Relaxed structures from a DFT study of these cases:
- bulk polar (Pca21) HfO2; stress-free
- bulk bcc Mo; stress-free
- a shorted capacitor of polar (Pca21) HfO2 (001) between Mo(110) electrodes; 8 cation planes thick, bcc Mo strained to fit the film, abrupt single-domain model

They can include metastable forms, forms that only their symmetry keeps from distorting, and reference structures, such as a clean host or a free molecule. Many lattices were held, and may come from another functional. Learned potentials proposed many of the starting structures, and made any amorphous part.

A periodic stack of film and electrode (48 Hf, 55 Mo and 96 O atoms), relaxed in r2SCAN+rVV10 with its third lattice vector free:
199
Lattice="5.2214 0 0 0 15.0354 0 -0.6342 1.3042 31.5699" pbc="T T T"
Hf 5.096 9.994 0.045
O 0.813 6.602 0.55
O 3.383 10.976 0.641
O 3.381 0.963 0.654
O 0.779 1.558 0.709
O 3.463 5.98 0.782
O 0.836 11.586 0.791
O 1.456 8.95 1.075
O 4.002 13.555 1.135
O 1.397 14.045 1.149
O 4 3.526 1.168
O 1.395 4.022 1.17
O 4.052 8.59 1.196
Hf 0.197 2.59 2.45
Hf 0.205 7.55 2.411
Hf 2.782 9.966 2.438
Hf 2.799 14.989 2.43
Hf 2.82 4.896 2.484
Hf 0.194 12.645 2.468
O 1.953 6.612 3.126
O 4.538 10.934 3.131
O 4.554 0.907 3.159
O 1.948 1.626 3.177
O 4.571 5.901 3.187
O 1.935 11.641 3.191
O 1.221 8.959 3.637
O 3.874 3.549 3.724
O 1.256 3.963 3.72
O 3.837 8.583 3.681
O 3.848 13.605 3.688
O 1.25 14.007 3.696
Hf 2.469 7.604 4.949
Hf 5.069 9.937 4.941
Hf 2.461 2.602 4.995
Hf 5.079 4.92 4.998
Hf 2.465 12.631 4.974
Hf 5.073 14.961 4.972
O 0.714 6.633 5.647
O 3.326 10.918 5.642
O 0.703 11.651 5.642
O 3.323 0.9 5.671
O 0.713 1.624 5.685
O 3.317 5.898 5.659
O 4.021 8.566 6.203
O 1.41 8.983 6.184
O 4.019 13.589 6.219
O 1.406 14 6.221
O 4.014 3.554 6.252
O 1.406 3.971 6.256
Hf 0.203 2.61 7.516
Hf 2.817 4.93 7.511
Hf 0.199 7.606 7.473
Hf 2.808 9.934 7.464
Hf 0.195 12.618 7.473
Hf 2.803 14.959 7.488
O 1.962 6.646 8.148
O 4.564 10.907 8.142
O 1.961 11.656 8.138
O 4.561 0.899 8.178
O 1.947 1.621 8.215
O 4.579 5.888 8.162
O 3.865 8.562 8.725
O 1.257 8.985 8.715
O 3.865 13.589 8.735
O 1.254 13.993 8.733
O 3.874 3.552 8.776
O 1.264 3.974 8.787
Hf 2.462 2.625 10.045
Hf -0.155 4.932 10.037
Hf 2.456 7.606 9.996
Hf -0.154 9.929 9.977
Hf 2.463 12.618 9.978
Hf -0.134 14.962 9.987
O 0.677 6.671 10.627
O 3.304 10.903 10.633
O 0.685 11.67 10.626
O 3.34 0.907 10.7
O 0.718 1.617 10.745
O 3.286 5.869 10.652
O 4.001 8.562 11.24
O 1.384 8.999 11.233
O 4.024 13.6 11.247
O 1.411 13.999 11.249
O 4.008 3.546 11.306
O 1.397 3.984 11.326
Hf 0.199 7.612 12.508
Hf 2.805 9.928 12.481
Hf 0.2 12.61 12.472
Hf 2.811 14.959 12.486
Hf 0.216 2.622 12.565
Hf 2.833 4.961 12.564
O 2.017 6.737 13.042
O 4.649 5.826 13.081
O 4.577 10.894 13.097
O 1.978 11.692 13.09
O 1.992 1.642 13.212
O 4.53 0.92 13.32
O 3.935 3.537 13.83
O 3.876 8.561 13.751
O 1.269 9.035 13.754
O 3.862 13.581 13.762
O 1.271 14.012 13.772
O 1.303 3.983 13.879
Hf 2.487 2.637 15.049
Hf 2.414 7.667 14.987
Hf -0.194 9.973 14.984
Hf 2.414 12.56 14.983
Hf -0.151 14.841 15.006
Hf -0.187 4.98 15.078
O 3.149 5.801 15.34
O 0.589 6.797 15.364
O 3.205 10.83 15.526
O 0.601 11.74 15.542
O 0.935 1.44 15.629
O 3.718 1.104 16.193
O 3.929 8.552 16.273
O 1.252 9.101 16.306
O 3.894 13.559 16.272
O 3.89 3.595 16.351
O 1.287 3.837 16.41
O 1.353 13.955 16.37
Hf 0.001 2.326 17.282
Hf 2.703 5.065 17.38
Hf 0.167 7.646 17.395
O 4.745 5.699 17.451
Hf 2.806 9.832 17.535
O 2.125 6.988 17.572
Hf 0.114 12.668 17.555
Hf 2.785 14.827 17.574
O 4.269 11.068 17.932
O 1.679 1.387 18.199
O 1.606 11.373 18.26
Mo -0.274 5.389 19.469
Mo 2.352 7.393 19.678
Mo 3.149 1.75 19.933
Mo 0.838 15.29 19.905
Mo 4.465 8.438 20.046
Mo 1.521 12.673 20.008
Mo 3.846 13.985 20.017
Mo 0.3 3.061 20.102
Mo 2.778 4.406 20.079
Mo 1.688 9.96 20.055
Mo 4.185 11.22 20.056
O 0.171 6.636 20.977
Mo 4.658 0.992 22.15
Mo 3.645 6.499 22.133
Mo 1.803 2.36 22.178
Mo 4.156 3.716 22.184
Mo 1.285 5.15 22.159
Mo 3.229 9.265 22.226
Mo 0.389 10.634 22.205
Mo 2.77 11.996 22.198
Mo -0.058 13.337 22.183
Mo 2.298 14.719 22.179
Mo 0.976 7.982 22.305
Mo 2.734 4.463 24.338
Mo 3.238 1.73 24.366
Mo 0.377 3.079 24.354
Mo -0.104 5.835 24.359
Mo 2.28 7.206 24.377
Mo 4.662 8.567 24.394
Mo 1.841 9.973 24.422
Mo 4.214 11.319 24.407
Mo 1.354 12.685 24.404
Mo 3.718 14.037 24.388
Mo 0.866 15.383 24.355
Mo 1.799 2.401 26.52
Mo 4.212 3.789 26.529
Mo 1.354 5.134 26.525
Mo 3.707 6.518 26.572
Mo 0.875 7.916 26.591
Mo 3.233 9.213 26.613
Mo 0.37 10.591 26.573
Mo 2.745 11.982 26.605
Mo -0.068 13.391 26.622
Mo 2.296 14.741 26.602
Mo 4.644 16.081 26.606
Mo 2.735 4.357 28.583
Mo 0.013 5.895 28.591
Mo 1.438 12.628 28.64
Mo 3.21 1.825 28.685
Mo 4.236 11.289 28.684
Mo 0.311 3.078 28.794
Mo 2.337 7.1 28.844
Mo 1.784 9.822 28.779
Mo 0.87 15.571 28.792
Mo 4.526 8.389 28.871
Mo 3.682 13.933 28.858
O 0.675 11.258 30.048
O 3.438 10.003 30.212
O 2.723 15.438 30.196
O 0.086 4.669 30.311
O 2.653 5.509 30.35
O 0.013 14.589 30.391
Hf 1.781 3.938 31.502
Hf 4.405 6.201 31.466
Hf 1.802 13.946 31.505
Hf 4.413 16.274 31.502
Hf 1.956 8.846 31.55
